Computed values

With HSE06 hybrid DFT, we obtain for Sb at the S position (Sb_S) (site 2 of 4) in wurtz-kesterite Ag₂ZnSiS₄ (1/16 substitution) a substitution energy of 2.50 eV. With optB88-vdW, we obtain for Si at the Se position (Si_Se) in kawazulite (Bi₂Te₂Se) (1/7 substitution) (remark: doubtful: it includes the strain energy of another functional's geometry) a substitution energy of 2.93 eV.